compound & space group & system & theory & EA [eV] \\
\hline
BeZnGe$_2$As$_4$(1 0 0) surface & I$\bar{4}$2m & 11.1 Å film & HISS & 4.54 \\
InGaPSb(0 1 0) surface & Cm & 6.3 Å film & r2SCAN & 4.62 \\
Zn$_6$S$_5$Se(10$\bar{1}$0) surface & P31m & 5.7 Å film & GAM & 3.35 \\
RhGaSe$_3$ & - & sheet & PBEsol & 4.73 \\
Ag$_2$SnSe$_2$Te(0 1 0) surface & Cmc2$_1$ & 7.5 Å film & r2SCAN & 4.30 \\
AgZn$_2$GaS$_4$(1 0 0) surface & I$\bar{4}$2m & 5.5 Å film & HISS & 3.99 \\
SnGe$_2$(0 0 1) surface & I4$_1$/amd & 18.0 Å film, hydrogen-capped & mBEEF & 4.53 \\
AgAlSe$_2$ (silver aluminium selenide) & R$\bar{3}$m & (11$\bar{2}$0)-oriented surface, 7.4 Å film & LDA & 4.43 \\